Computed values

rev-vdW-DF2 gives gaseous C12H27S3Sb (SMILES CC(C)(C)[S][Sb]([S]C(C)(C)C)[S]C(C)(C)C) (from the crystal with space group P63, 2 formula units per primitive cell, an ordered model of a disordered crystal) a lowest harmonic wavenumber of 21 cm-1. rev-vdW-DF2 gives gaseous Ga(C8H14NO)(NMe2)2 (C8H14NO has SMILES CC([O-])=CC(C)=NC(C)C) (from the P21/c crystal, 4 f.u. per primitive cell) a lowest harmonic wavenumber of 30 cm-1.